Simulation summary

adsorbed BH3 on Rh(100); detailed balance with unit sticking on r2SCAN+rVV10//rev-vdW-DF2 (remark: the same calculation in rev-vdW-DF2 missed its lab check on binding energies); log10 of the rate constant for desorption in s⁻¹ at 200 °C: -19.4; log10 of the rate constant for desorption in s⁻¹ at 300 °C: -13.2; log10 of the rate constant for desorption in s⁻¹ at 400 °C: -8.9